DFT results

[DD-PBE0 on HSE06 geometries] monoclinic hafnium dioxide (#14), substitutional Nb on the Hf site neighboring substitutional Si on the Hf site (NbHf–SiHf), charge -2, spin 1/2, about C1 symmetry, nucleus: Nb with 7 O at 2.09 to 2.30 Å, part of the defect and with the most spin (remark: not checked against measurements; may be spin-contaminated): ⁹³Nb quadrupole coupling constant e²Qq/h = -43.4 MHz